Simulation summary

Cu₂Ga₂TeS₃ (C2, no. 5) was studied in DFT-r2SCAN, where its hole polaron binding energy (Fröhlich model) equals 14 meV and its electron polaron binding energy (Fröhlich model) equals 7 meV.
Mg(BF₄)₂ (C2/m, no. 12) was studied in DFT-r2SCAN, where its hole polaron binding energy (Fröhlich model) equals 913 meV and its electron polaron binding energy (Fröhlich model) equals 233 meV.
Within DFT-r2SCAN, B-Ta₂O₅ is found to have a hole polaron binding energy (Fröhlich model) of 366 meV and an electron polaron binding energy (Fröhlich model) of 296 meV.
Within DFT-r2SCAN, Sr₂BN₂F (Pnma, no. 62) is found to have a hole polaron binding energy (Fröhlich model) of 192 meV and an electron polaron binding energy (Fröhlich model) of 110 meV.
Within DFT-r2SCAN, Ba2(BO3)I (P-3m1) is found to have a hole polaron binding energy (Fröhlich model) of 225 meV and an electron polaron binding energy (Fröhlich model) of 97 meV.
HgCd3S4 (P-43m) was studied in DFT-r2SCAN, where its hole polaron binding energy (Fröhlich model) equals 40 meV and its electron polaron binding energy (Fröhlich model) equals 16 meV.
pyroxene-type BiGaO₃ was studied in DFT-r2SCAN, where its hole polaron binding energy (Fröhlich model) equals 170 meV and its electron polaron binding energy (Fröhlich model) equals 85 meV.
ZnAlON (Pmc21) was studied in DFT-r2SCAN, where its hole polaron binding energy (Fröhlich model) equals 138 meV and its electron polaron binding energy (Fröhlich model) equals 71 meV.
Mg₂SnSiP₄ (I4̄, no. 82) was studied in DFT-r2SCAN, where its hole polaron binding energy (Fröhlich model) equals 23 meV and its electron polaron binding energy (Fröhlich model) equals 17 meV.
Zn4SeS3 (P-43m) was studied in DFT-r2SCAN, where its hole polaron binding energy (Fröhlich model) equals 39 meV and its electron polaron binding energy (Fröhlich model) equals 20 meV.
Within DFT-r2SCAN, CdCN₂ (R3̄m, no. 166) is found to have a hole polaron binding energy (Fröhlich model) of 132 meV and an electron polaron binding energy (Fröhlich model) of 106 meV.
Within DFT-r2SCAN, CuAu-ordered Ga₂SbAs is found to have a hole polaron binding energy (Fröhlich model) of 2 meV and an electron polaron binding energy (Fröhlich model) of 1 meV.